Computed values

formula, space group, system, functional, remark, result
h-BN, -, "+3% (0001) biaxial strain, out-of-plane dimension fixed", GFN1-xTB (tight binding), doubtful, hole effective mass (harmonic mean over directions) 1.327 m_0
trigonal BaMg4P4Sr, "P-3m1, trigonal", -, GLLB-SC, -, hole effective mass (harmonic mean over directions) 0.425 m_0
trigonal AsMg2PZn, "P3m1, trigonal", -, mBJ, -, hole effective mass (harmonic mean over directions) 0.278 m_0
monoclinic O10Ta3V, "Pm, monoclinic", at 9 GPa, WC, -, hole effective mass (harmonic mean over directions) 2.102 m_0
Hf2ZrS6, C2/m, -3% biaxial strain in the (001) plane, PBE+D3(BJ), -, hole effective mass (harmonic mean over directions) 0.328 m_0; ΔE vs. the undeformed cell 22.10 meV/atom; mean in-plane stress σ∥ (positive = tensile) -5.641 GPa
sulvanite-type Cu3Se4Ta, "P-43m, cubic", -, optB88-vdW, -, hole effective mass (harmonic mean over directions) 0.638 m_0
tetragonal O6PbSr2Zr, "P4/m, tetragonal", -, vdW-DF-C09, -, hole effective mass (harmonic mean over directions) 1.166 m_0
monoclinic InO6Sc3, "Cm, monoclinic", -, PBEsol, -, hole effective mass (harmonic mean over directions) 2.665 m_0
ilmenite MgO3Sn, -, -, GLLB-SC, -, hole effective mass (harmonic mean over directions) 2.112 m_0
lime (CaO), -, -, PBEsol, -, hole effective mass (harmonic mean over directions) 0.835 m_0
rhombohedral HfO3Sn, "R-3, rhombohedral", biaxially strained by -4.5% in the (0001) plane, optB88-vdW, -, hole effective mass (harmonic mean over directions) 0.553 m_0; ΔE vs. the undeformed cell 47.97 meV/atom; mean in-plane stress σ∥ (positive = tensile) -9.941 GPa
BiGeSbTe4, -, "2D sheet, uniaxial strain εxx = +1.5%, x ∥ shortest lattice vector", LDA, doubtful: the gap is so narrow that the bands may be inverted, hole effective mass (harmonic mean over directions) 0.462 m_0
beta-Si3N4, P63/m, +2% biaxial strain in the (0001) plane, GFN1-xTB (tight binding), -, hole effective mass (harmonic mean over directions) 1.833 m_0; ΔE vs. the undeformed cell 11.40 meV/atom; mean in-plane stress σ∥ (positive = tensile) 7.877 GPa
CdZnTe2, P3m1, -, PBEsol, -, hole effective mass (harmonic mean over directions) 0.214 m_0
hexagonal GaN6Sc5, "P-6m2, hexagonal", -, r2SCAN, -, hole effective mass (harmonic mean over directions) 0.332 m_0
orthorhombic HfO8TiZr2, "C222, orthorhombic", "+3% (001) biaxial strain, out-of-plane dimension fixed", LAK, doubtful, hole effective mass (harmonic mean over directions) 3.602 m_0
Cd2As2O7, C2/m, on the lattice of Zn2As2O7, PBE+D3(BJ), -, hole effective mass (harmonic mean over directions) 1.505 m_0
monoclinic Hf2O8TiZr, "Cm, monoclinic", "-3% (010) biaxial strain, out-of-plane dimension fixed", r2SCAN, -, hole effective mass (harmonic mean over directions) 2.486 m_0; ΔE vs. the undeformed cell 37.70 meV/atom; mean in-plane stress σ∥ (positive = tensile) -15.71 GPa
W4Se5Te3, P3m1, -, PBE+D3(BJ), -, hole effective mass (harmonic mean over directions) 1.140 m_0
tetragonal CaO6SrTi2, "I-42m, tetragonal", "+1.6% (001) biaxial strain, out-of-plane dimension fixed", PBEsol, doubtful, hole effective mass (harmonic mean over directions) 1.851 m_0
InGa3O6, R3, -1.5% biaxial strain in the (0001) plane, LDA, doubtful, hole effective mass (harmonic mean over directions) 1.377 m_0
LaScO3, C2/m, at 6 GPa, PBE, doubtful, hole effective mass (harmonic mean over directions) 2.071 m_0
orthorhombic BiCa2NbO6, "Pmm2, orthorhombic", -, PBE, doubtful, hole effective mass (harmonic mean over directions) 1.110 m_0
rhombohedral Cs3F12In2Li2Rb, "R3m, rhombohedral", -, r2SCAN, doubtful, hole effective mass (harmonic mean over directions) 6.147 m_0
monoclinic HfO5W, "C2/m, monoclinic", "Cm ordered phase, 86% dissimilar pairs", PBEsol, doubtful, hole effective mass (harmonic mean over directions) 2.217 m_0
triclinic Ge3N8SiZn4, "P1, triclinic", -, PBE, -, hole effective mass (harmonic mean over directions) 1.171 m_0
orthorhombic O4SiZr, "Pmc21, orthorhombic", -, PBE, -, hole effective mass (harmonic mean over directions) 3.617 m_0
monoclinic GeO6Zr2, "C2, monoclinic", -, PBEsol, doubtful, hole effective mass (harmonic mean over directions) 4.754 m_0
rhombohedral Al2N7Sc5, "R-3m, rhombohedral", -, PBE, doubtful: the gap is so narrow that the bands may be inverted, hole effective mass (harmonic mean over directions) 0.418 m_0
tetragonal CaO6Sn2Sr, "P4/mmm, tetragonal", cell parameters taken from SrPbSn2O6, PBEsol, doubtful, hole effective mass (harmonic mean over directions) 1.010 m_0
ZnZrCSe, P3m1, -, vdW-DF, doubtful, hole effective mass (harmonic mean over directions) 0.667 m_0
orthorhombic Hf2MgO5, "Cmcm, orthorhombic", -, WC, doubtful, hole effective mass (harmonic mean over directions) 1.026 m_0